vacuum-separated HfO₂ (112) slab containing 8 cation planes and constructed from the tetragonal structure (space group P42/nmc), Miller indices refer to a 3.6 × 3.6 × 5.2 Å cell, 1 O per 36 Å² cell on each surface replaced by 2 Cl each by r2SCAN+rVV10 (remark: not checked against measurements; it may have no barrier to the lower form; only metastable) -> mean bond length of Cl bound to 1 cation (at the surface) 2.33 Å, mean Bader charge of Cl bound to 1 cation (at the surface) -0.61 e, mean bond length of O bound to 3 cations (at the surface) 2.08 Å, mean Bader charge of O bound to 3 cations (at the surface) -1.29 e
beta-silicon nitride (space group No. 176), Ta substituting for Si, defects of charge +1 at 1 × 10²⁰ cm⁻³, no scattering by free electrons or holes by r2SCAN + T-matrix and Boltzmann transport (remark: this method missed its lab check on dopants that give free carriers; this method makes the pure crystal's conductivity far too high) -> mean phonon-defect scattering rate from the mass change alone (2 THz) 6.2 ns⁻¹, mean phonon-defect scattering rate from the mass change alone (3 THz) 83 ns⁻¹, mean phonon-defect scattering rate from the mass change alone (4 THz) 360 ns⁻¹, mean phonon-defect scattering rate from the mass change alone (6 THz) 150 ns⁻¹, mean phonon-defect scattering rate from the mass change alone (8 THz) 84 ns⁻¹, mean phonon-defect scattering rate from the mass change alone (12 THz) 71 ns⁻¹